Computed values

Calculations on a neutral Zr vacancy (13-fold site) in Hf5Zr3N2 in C2/c (40-atom cell, from the pure elements) with MACE-MPA-0 (machine-learned potential) yield a formation energy of 2.55 eV.

With DFT-HSE06, we obtain for a (110)-oriented Bi1 Nb1 O4 surface in Cmc2₁ (11.3 Å film) a theoretical band gap of 3.87 eV. Measurements on bulk Bi1 Nb1 O4 (phase not stated) find a band gap of 3.5 eV.

With r2SCAN+D3(BJ), we obtain for a sheet of LuSbI6 in C2 (3 layers) a cleavage energy of 0.18 J/m².

With PBEsol+DMFT, we obtain for nickel at the manganese position in B2 Co1 Mn2 in Cmmm (25% Ni) a largest lasting moment of a d shell in the paramagnet of 1.499 μB and a largest instantaneous moment of a d shell of 2.335 μB.

With PET-OMat-S (machine-learned potential), we obtain for a (001)-oriented Mo1 Si6 Zr2 surface in C222 (20.0 Å film) a surface energy of 1.35 J/m².

With DFT-PBEsol, we obtain for a neutral missing vanadium atom in C1 N5 Ta5 V1 in P3m1 (48-atom cell) a density of states within about 0.4 eV of the Fermi level of 0.370 states/eV per atom, a spin polarisation near the Fermi level of 8.57 %, a net spin moment of the cell of 1.116 μB and a largest spin moment on one atom of 0.318 μB.

With DFT-PBEsol, we obtain for the (110) surface of CoPt3Cu2 in Pmm2 (4.3 Å film) (remark: doubtful) a spin polarisation near the Fermi level of -31.09 %.

Calculations on Cu1 La1 Mg4 in P6̄2m with DFT-PBEsol yield a density of states within about 0.4 eV of the Fermi level of 0.654 states/eV per atom.

With SOGGA, we obtain for Cd2 Mg2 S3 Te1 in Cm a shear modulus (Hill average) of 15.36 GPa, a Young's modulus (Hill average) of 42.04 GPa, a highest zone-centre vibration of the computed cell of 363.9 cm⁻¹, an energy of mixing from MgCdTe2 and MgCdS2 in the Cm structure of 46.25 meV/atom, a Poisson's ratio (Hill average) of 0.369 and a longitudinal speed of sound in a polycrystal of 4.289 km/s.

Calculations on a (111)-oriented Ba1 Bi3 surface in Pm3̄m (5.8 Å film) with TASK yield a work function of 2.65 eV.

With optB88-vdW, we obtain for a neutral missing carbon atom in C1 Si1 Ti1 V1 in Pmm2 (32-atom cell, from the pure elements) (remark: doubtful: it includes the strain energy of another functional's geometry) a formation energy of 1.33 eV.

Calculations on the (010) surface of Mn2Fe3Pd in C2/m (5.3 Å film) with DFT-HSE06 yield a theoretical band gap of 0.00 eV.